DFT (r2SCAN) run on Co2NbGa (Fm-3m) finished: density ρ = 8.96 g/cc, energy above the lowest-energy combination of other phases = -117 meV/atom, E_coh per atom = 5.03 eV per atom, N(E_F) = 0.20 per eV per atom
DFT (r2SCAN) run on GaMn₂Ge (P4/mmm) finished: density ρ = 7.07 g/cc, energy above the lowest-energy combination of other phases = 73 meV/atom, E_coh per atom = 3.42 eV per atom, N(E_F) = 0.53 per eV per atom
DFT (r2SCAN) run on GaV₄C₂ (Cmcm) finished: density ρ = 6.31 g/cc, energy above the lowest-energy combination of other phases = 51 meV/atom, E_coh per atom = 5.78 eV per atom, N(E_F) = 0.55 per eV per atom
r²SCAN+rVV10 run on LiTcO4·3H2O (P63mc) finished: density ρ = 2.66 g/cc, energy above the lowest-energy combination of other phases = -8 meV/atom, E_coh per atom = 4.18 eV per atom